Calculated properties

According to OFR2, As substituting for Al in Co2FeAl in Fm-3m (1 in 8) has a density of states within about 0.4 eV of the Fermi energy of 0.321 states/eV per atom, a spin polarization ratio near the Fermi energy of 18.97 %, a total magnetic moment per cell of 41.99 μB and a largest atomic spin magnetic moment of 2.824 μB.